Calculated properties

| crystal | space group | theory | remark | ΔHf [eV atom⁻¹] |
|---|---|---|---|---|
| TiHfTe2 | P-62m | r2SCAN+rVV10+SOC | - | -0.75 |
| VCr | Fd-3m | GGA-PBEsol | - | -0.06 |
| Co4Ca4B3C | I4mm | DFT-LDA | doubtful: it includes the strain energy of another functional's geometry | -0.37 |
| Y6AsSb5 | C2/m | r2SCAN meta-GGA | - | -1.47 |
| platinum monoboride | I4/mmm | DFT-LDA | doubtful: it includes the strain energy of another functional's geometry | -0.10 |
| scheelite-type RbO4I | - | r2SCAN meta-GGA | doubtful: two programs disagree under PBEsol | -0.86 |
| RhRuHf2 | P4/mmm | HSE06 hybrid DFT | doubtful: it includes the strain energy of another functional's geometry | -1.03 |
| Hf2Se3 | P2_1/m | r2SCAN+D3(BJ) | - | -1.45 |
| Al4Ga3InSb8 | C2 | HSE06 hybrid DFT | - | -0.26 |
| PdY2Ge | Amm2 | r2SCAN+SOC | doubtful: it includes the strain energy of another functional's geometry | -0.99 |
| orthorhombic YFO | - | HSE06 hybrid DFT | doubtful: it includes the strain energy of another functional's geometry | -2.57 |
| PdRuSi4 | R-3m | rMS-RPBEl | doubtful: it includes the strain energy of another functional's geometry | -0.25 |